DFT results

Q: What does r²SCAN+rVV10 give for the reaction P=O + NH3 → P(NH2)-OH of one molecule with one P=O bond in borophosphosilicate glass with three B and two P to 14 Si (modelled as Si28B6P4O75) (mean over 3 typical bonds) (remark: barely checked against measurements; the glass is a bond-switching model; probably about 0.2 eV too low, to judge by coupled cluster on molecules; at some sites it includes the molecule's move from another atom, where it may react more easily)?
A: The E_act with respect to the molecule's most favorable state next to the bond is 1.45 eV.

Task: estimate the RPBE ΔSCF on r²SCAN+rVV10 geometries result for a Cl atom (bonded to Ta; Cl-Ta 2.34 Å) of intact adsorbed TaCl5 on Ir(111) with a quarter monolayer of O adsorbed at fcc hollows in a (2×2) pattern (θ = 0.98 nm⁻²) (remark: not checked against measurements; at best metastable, as a reacted form is lower; a bond of the surface opens).
Answer: shift in chlorine 2p3/2 binding energy, referred to the vacuum level by adding the adsorbate-free surface's work function, from that of Ta-bonded Cl lying 2.27 Å from its heavy neighbor in TaCl5 vapor -3.07 eV

Task: estimate the r²SCAN on r²SCAN+rVV10 geometries result for the adsorbed product of the step Mo(CO)6 → Mo(CO)5* + CO* on uncovered (111) face of platinum (θ = 0.94 nm⁻²) (remark: the program warned about the relaxation's electronic state; the product may have lower forms).
Answer: WF after adsorption 5.98 eV

Q: What does r²SCAN+rVV10 give for the reaction [C4H9S]* + Ru(C6H6)(chd) → [C4H9S]Ru(C6H6)* + chd (Ru(C6H6)(chd) = (benzene)(1,3-cyclohexadiene)ruthenium) at a full inhibitor layer of butanethiol (bound by BuSH → C4H9S* + ½ H2; 5.7 per nm²), less one molecule per cell, on clean (0001) facet of Ru (1.57 nm² of surface per supercell) (remark: not checked against measurements; from a constrained structure, not a true saddle)?
A: The apparent activation energy relative to the separated reactants is 3.35 eV and the ΔE‡ (from the adsorbed state) is 4.01 eV.

Q: What does HSE06 at r²SCAN's lattice give for a C interstitial defect in diamond cubic Si (Cs geometry, charge q = -1)?
A: The average C–Si bond length (3 bonds of the defect C, 64-site supercell, single k-point) is 1.782 Å.

Task: estimate the transition-state theory on rev-vdW-DF2//r²SCAN+rVV10 result for the reaction Hf(MeCp)2Me(OMe) → C14H19HfO* + H* (by C-H scission; Hf(MeCp)2Me(OMe) = methoxo(methyl)bis(methylcyclopentadienyl)hafnium) at a full inhibitor layer of bis(dimethylamino)dimethylsilane (bound by SiMe2(NMe2)2 → SiC4H12N* + C2H6N*; 1.3 per nm²) on bare W(110) (1.48 nm² cell, gas at 10 Pa) (remark: not checked against measurements; the inhibitors move aside, over an unknown barrier; with estimated vibrations).
Answer: kB T² d ln k/dT for the reaction from the adsorbed state at 250 °C 1.06 eV, log10 of the first-order rate constant for reaction of the adsorbed species, in s⁻¹, at 250 °C 0.5, lg(k_rev/s⁻¹), T = 250 °C 4.5 and log10 of the reaction probability per surface collision at 250 °C -12.8

Q: What does r²SCAN+rVV10 give for the reaction O-H* + MoO2Cl2 → O-MoO2Cl* + HCl (first ligand exchange) on hydroxylated monoclinic HfO2(001) surface with a bridging OH density of 7.6 nm⁻² (slab model with a 1.06 nm² lateral cell)?
A: The d(Mo-O) of the new bond, product is 2.23 Å.

Task: estimate the transition-state theory on optB88-vdW//r²SCAN+rVV10 result for the reaction [C4H10O3P]* + MoCl5 → Cl* + [C4H10O3P]MoCl4* at a full inhibitor layer of butylphosphonic acid (bound by BuPO3H2 → PC4H10O3* + ½ H2; 5.4 per nm²), less one molecule per cell, on clean (111) facet of Cu (10 Pa gas pressure, 1.48 nm² cell) (remark: not checked against measurements; each molecule is taken to wait as the bound ion; from a constrained structure, not a true saddle; the adsorbed precursor is ionized, so this holds only at about one per cell; the reference layer relaxed to a lower form; the top may be a constrained point on the way into the layer; with estimated vibrations).
Answer: log10 of the first-order rate constant for reaction of the adsorbed species, in s⁻¹, at 400 °C 2.8

Q: What does r²SCAN ΔSCF on r²SCAN+rVV10 geometries give for an O atom (bonded to C, and to Ga of the surface) of intact adsorbed CO2 on bare, unpassivated amorphous InGaZnO4 (θ = 0.86 nm⁻²) (remark: not checked against measurements; one small patch, and a learned potential made the glass; a bond of the surface opens)?
A: The O 1s XPS chemical shift referenced to the O atom bonded to C in the free CO2 molecule is -3.41 eV, the initial-state part of BE(O 1s) − BE(1s of C-bonded O in CO2 gas) is -0.96 eV and the O 1s BE shift due to final-state effects, referenced to O bound to C in CO2 vapor is -2.45 eV.

Task: estimate the DFT-r2SCAN result for Ta-segregated Ru(0001)/TiN(001) coincidence interface (area per solute 1.01 nm², supercell with 16:11 surface cells, rotation angle 4.3°, in-plane strains in TiN of 3.1% and -0.2%) (remark: not checked against measurements; an idealized interface, with no sites tried inside the TiN).
Answer: impurity segregation energy from substitutional solution in bulk ruthenium, energetically most favourable site (negative if bound) -0.63 eV

Task: estimate the ωB97M-V//ωB97X-D3(BJ) result for gaseous AlCl3(NH3) (name: amminetrichloroaluminium).
Answer: contribution of chlorine 3p atomic orbitals to the molecular orbital that loses an electron on vertical ionization 100 % and r.m.s. radius of the orbital that loses an electron on vertical ionisation 2.3 Å

Task: estimate the r²SCAN on r²SCAN+rVV10 geometries result for a Si atom (in C3H7Cl2Si; bonded to C and 2 Cl, and to N of the surface) of the adsorbed product of the step N-H* + Si(nPr)Cl3 → N-Si(nPr)Cl2* + HCl on β-Si3N4 (0001) facet functionalized with NH2 at 6.0/nm² and NH at 6.0/nm² (θ = 0.67 nm⁻²) (remark: the product may have lower forms).
Answer: ground-state Bader charge of Si 2.90 e, Bader charge of Si with the core hole (hole charge included) 2.32 e and core-hole-induced increase in the adsorbate's Bader electron count (overestimates CT) 0.36

Q: What does harmonic transition-state theory on rev-vdW-DF2 give for the reaction CHCHCHCHCHC* → CHCCHCHCHC* + H* on Ru/Si-terminated CsCl-type RuSi(110) (remark: this method missed its lab check on barriers; the barrier may be too low, as DFT didn't follow the whole path)?
A: The log10 of the forward rate constant in s⁻¹ at 200 °C is 4.9, the log10 of the forward rate constant in s⁻¹ at 300 °C is 6.4, the log10 of the forward rate constant in s⁻¹ at 400 °C is 7.5 and the log10 of the reverse reaction rate per site in s⁻¹ at unit coverages and 300 °C is 5.7.

Task: estimate the rev-vdW-DF2 result for an ordered monolayer of the carboxylic acid C7H5F9O2 (R-COOH → RCOO* + H*, R = 1H,1H,2H,2H-perfluorohexyl, H* on a surface anion) on bare Cu2O(111) surface (surface density 1.61 molecules per nm², 1 in each cell) (remark: this kind of calculation missed its lab check; such tilts were far too large; a non-stoichiometric surface may be more stable; includes a rearrangement of the surface).
Answer: inclination of the molecular tails to the surface normal 90 deg

Task: estimate the DFT-r2SCAN result for a Si antisite on the C site in 4H-SiC (4H polytype, 0 charge state, C site with 4 Si neighbors at 1.89 Å) (remark: such values missed their lab check).
Answer: initial-state C 1s BE shift vs. the perfect crystal (avg. of 5 atoms, 3.1 Å from defect center) 0.00 eV, initial-state C 1s BE shift vs. the perfect crystal (avg. of 5 atoms, 3.2 Å from defect center) 0.01 eV and defect-induced change in the 1s binding energy of one carbon atom 5.0 Å from the center of the defect (initial-state model, relative to the perfect crystal) 0.10 eV

Q: What does r²SCAN+rVV10 give for CO adsorbed on bare MgO(100) (coverage 0.71 per nm², intact)?
A: The surface deformation energy is 0.02 eV, the deformation energy of the adsorbate is 0.00 eV, the interaction energy of the deformed adsorbate and surface is -0.33 eV, the nonlocal dispersion contribution to the adsorption energy is -0.10 eV, the zero-point energy change upon adsorption (ΔZPE) is 0.04 eV and the highest harmonic vibrational frequency of the adsorbate is 2176 cm^-1.

Q: What does r²SCAN with semicore states give for a Zn atom (bonded to 4 O at 1.93 to 2.00 Å) in amorphous In-Ga-Zn oxide (In:Ga:Zn = 1:1:4) (defect-free, quenched sample 1) (remark: such values missed their lab check; a learned potential made the glass)?
A: The ⁶⁷Zn quadrupolar coupling constant C_Q is 14.2 MHz.

Task: estimate the LAK on r²SCAN geometries result for an In atom (bonded to 5 O; 3.25 Å from the defect) at interstitial H (charge +1; as a hydroxyl; nearest metals In at 2.5 Å, In at 2.7 Å, In at 2.8 Å, In at 2.8 Å and In at 2.9 Å) in amorphous In-Zn-O with In:Zn = 5:1 (remark: such values missed their lab check, which had only other elements; a learned potential made the glass).
Answer: ¹¹⁵In NQCC (C_Q) -182 MHz

Task: estimate the transition-state theory on optB88-vdW//r²SCAN+rVV10 result for the reaction Hf(NMe2)4 → C8H23HfN4* + H* (by C-H scission; Hf(NMe2)4 = tetrakis(dimethylamido)hafnium) at a full inhibitor layer of 3-hexyne (bound by hexyne → C6H9* + ½ H2; 3.4 per nm²) on bare Co(0001) (1.47 nm² cell, gas at 10 Pa) (remark: not checked against measurements; a higher saddle may lie on the way; a product has no bond to the surface, and might desorb; assumes that the H is carried off; with estimated vibrations).
Answer: log10(r_net / s⁻¹) per site at 150 °C, competing reactions neglected -22.1, log10(r_net / s⁻¹) per site at 250 °C, competing reactions neglected -18.9 and log10(r_net / s⁻¹) per site at 350 °C, competing reactions neglected -16.7

Task: estimate the DFT-r2SCAN result for the Σ27 (552)[1-10] symmetric tilt grain boundary in CsCl-type RuAl (remark: not checked against measurements).
Answer: grain boundary energy 1.704 J/m² and grain boundary expansion (excess volume per unit area) 0.40 Å

Task: estimate the ωB97M-V//ωB97X-D3(BJ) result for the dissociative attachment process e + TaOI2 → I⁻ + TaOI in the gas phase (remark: not checked against measurements; a ground state's spin is unsure).
Answer: thermochemical onset at 0 K 0.78 eV

Q: What does PBEsol + Landauer transport give for Rh substituting for Al at the asymmetric 52.2° grain boundary (3 -4 0)/(2 -11 10) (Σ75) in CsCl-type RhAl (lowest arrangement found, 6.01 antisite atoms per nm²) (remark: the same calculation in r2SCAN missed its lab check on pure metals' clean boundaries; a lower structure may exist)?
A: The specific resistance is 4.39 fΩ m², the mean probability of electron backscattering into the (3 -4 0) grain for incidence from that grain is 65.3 %, the mean probability of electron backscattering into the (2 -11 10) grain for incidence from that grain is 65.1 % and the ballistic Landauer conductance per unit area is 0.1487 ×10¹⁵ S/m².

Task: estimate the DFT-PBEsol result for La5RuPb3 in P63/mcm (r2SCAN structure).
Answer: average Fermi velocity 2.19 ×10⁵ m/s

Task: estimate the DFT-HSE06 result for C at the O position complexed with Mg at the Si position in quartz (SiO2) in No. 154 (charge 0, spin 1, about C1 symmetry, nucleus: Si with 3 O at 1.62 Å and 1 C at 1.84 Å, 1.84 Å from the atom with the most spin) (remark: the ground state is unsure; the isotropic part lacks core polarization).
Answer: smallest-magnitude principal value of the ²⁹Si hyperfine tensor -12.0 MHz, median-magnitude eigenvalue of A(²⁹Si) -18.9 MHz and largest-magnitude principal value of the ²⁹Si hyperfine tensor -25.9 MHz